First-principles data

r2SCAN+rVV10 gives HfSiF$_8$ (space group #4) an enthalpy of formation of -3.73 eV atom⁻¹.
r²SCAN predicts that Ga2ZrO3 (space group Pc) has an enthalpy of formation of -2.42 eV atom⁻¹.